Computed values

MoCl4 adsorbed on Mo(110) with an H precoverage of 5.3 nm⁻², supercell area of 1.12 nm² by rev-vdW-DF2 (remark: this method missed its lab check on clean surfaces; it may split as it lands; an adsorbed state may be short-lived) => change in adsorption energy relative to the clean surface (positive = weaker binding) 0.02 eV